Computed values

formula & system & method & remark & result \\
\hline
SiHF$_3$* → SiHF$_2$* + F* on Rh(211) & - & r2SCAN+rVV10//rev-vdW-DF2 & the same calculation in rev-vdW-DF2 missed its lab check; it probably has a faster way to split; DFT didn't follow the whole path; the slab's lower magnetic state isn't used & transition-state energy relative to the adsorbed reactant 0.55 eV; apparent activation energy relative to the gas-phase reactant 0.18 eV \\
dissociation of adsorbed Ti(NH$_2$)F$_2$ into adsorbed Ti(NH$_2$)F and F on the N/Ti-terminated TiN(100) surface & - & optB88-vdW//rev-vdW-DF2 & the same calculation in rev-vdW-DF2 missed its lab check & transition-state energy relative to the adsorbed reactant 1.34 eV \\
dissociation of adsorbed SiH$_3$CH$_3$ into SiH$_2$CH$_3$* and H* on Si-terminated t-WSi$_2$(112) (tetragonal) & - & optB88-vdW//rev-vdW-DF2 & the same calculation in rev-vdW-DF2 missed its lab check & transition-state energy relative to the adsorbed reactant 0.42 eV; apparent activation energy relative to the gas-phase reactant 0.04 eV \\
reaction CHOH* → CH* + OH* on Ir(111) precovered with 7.8 CH per nm² & A = 1.03 nm² & RPBE//rev-vdW-DF2 & - & transition-state energy relative to the adsorbed reactant 0.94 eV; E$_{TS}$ − E(separately adsorbed products) 0.84 eV; E$_{TS}$(covered) − E$_{TS}$(clean), both relative to the gas phase 0.69 eV \\
the reaction SiHOH* → OH* + SiH* on Ru(10-15) & - & r2SCAN+rVV10//rev-vdW-DF2 & the same calculation in rev-vdW-DF2 missed its lab check; the barrier may be far too high, as the path may not begin at the reactant's lowest pose & transition-state energy relative to the adsorbed reactant 0.80 eV \\
CH$_2$OH(ads) → CH$_2$(ads) + OH(ads) on CoSi$_2$(111) with Si termination & - & optB88-vdW//rev-vdW-DF2 & the same calculation in rev-vdW-DF2 missed its lab check & transition-state energy relative to the adsorbed reactant 0.36 eV \\
surface reaction CHCHCCCH(a) → CHCCCH(a) + CH(a) over Si-terminated IrSi(011) (axes b < a < c) & - & rev-vdW-DF2 & this method missed its lab check & transition-state energy relative to the adsorbed reactant 1.74 eV \\
CH$_3$CO* → CH$_3$C* + O* on Mo(321) & - & RPBE//rev-vdW-DF2 & - & transition-state energy relative to the adsorbed reactant 0.29 eV \\
CHCHCHCHC* → CHCCHCHC* + H* on the Al-terminated θ-CuAl$_2$(001) surface & - & optB88-vdW//rev-vdW-DF2 & the same calculation in rev-vdW-DF2 missed its lab check & transition-state energy relative to the adsorbed reactant 0.71 eV \\
bond scission in Ta(CH$_3$O)$_2$* to give Ta(CH$_3$O)* and CH$_3$O* on the N-terminated ε-TaN(10$\bar{1}$1) slab & - & r2SCAN+rVV10//rev-vdW-DF2 & the same calculation in rev-vdW-DF2 missed its lab check & transition-state energy relative to the adsorbed reactant 0.91 eV \\
the reaction SiF2CH3* → CH3* + SiF2* on Si-terminated NiSi2(111) & - & RPBE//rev-vdW-DF2 & - & transition-state energy relative to the adsorbed reactant 1.75 eV \\
reaction Zn(C2H5)(dmap)* → Zn(C2H5)* + dmap* on Cu(111) & dmap: 1-dimethylamino-2-propoxide & RPBE//rev-vdW-DF2 & DFT didn't follow the whole path; the reactant is unbound in this method, so this means little & transition-state energy relative to the adsorbed reactant 0.31 eV \\